Computed values

ZrSi3C2Ge2 (R3m, No. 160), at 12 GPa by GFN1-xTB (tight binding) → density of electronic states g(E) within roughly 0.2 eV on either side of the Fermi level 0.526 states/eV per atom
VMnZn6 (P4/mmm, No. 123), -2.4% biaxial strain in the (001) plane, other dimensions held by AM05 → density of electronic states g(E) within roughly 0.2 eV on either side of the Fermi level 0.415 states/eV per atom, spin polarization near the Fermi level 4.24 %, maximum local spin moment 2.226 μ_B